TaMnRa2O6 (I4/mmm) by r2SCAN+U => Curie–Weiss θ -43 K
Tb5O10Se2Cl3 (C2/m) by r²SCAN => K/G 2.18, vl 4.11 km s⁻¹, shear-wave speed cs 2.19 km s⁻¹, mean sound velocity vm 2.45 km s⁻¹, Debye temperature θD 288 K, minimum lattice thermal conductivity 0.74 W/m-K
Ba2CN2F2 (P-3m1) by r²SCAN => pressure coefficient of the band gap dE_g/dP 47.0 meV/GPa, calculated bandgap volume deformation potential αV -2.58 eV, calculated volume deformation potential of the minimum direct band gap -3.15 eV, incompressibility K 54.9 GPa
Rb4PaF10 (C2/m) by r²SCAN => E above hull 21 meV atom⁻¹, cohesive energy per atom 4.51 eV/atom, mass density 4.23 g cm⁻³, ΔEf with SOC -3.309 eV/atom